DFT-r2SCAN predicts that an O atom (bonded to 3 In and 1 Ga; 3.05 Å from the defect) at an O vacancy holding one H (charge -1; as H on metal; the missing O was bonded to 1 In and 3 Zn; nearest metals In at 1.4 Å, Zn at 2.2 Å, Zn at 2.4 Å, Zn at 3.0 Å and In at 3.2 Å) in non-crystalline InGaZnO₄ (remark: such values missed their lab check; a learned potential made the glass; metals trap two of the electrons, and in HSE06 such forms are almost never as stable as charge +1; includes a lasting rearrangement of the glass) has a ¹⁷O NMR quadrupolar coupling parameter C_Q of -2.66 MHz and an EFG asymmetry parameter η of 0.08.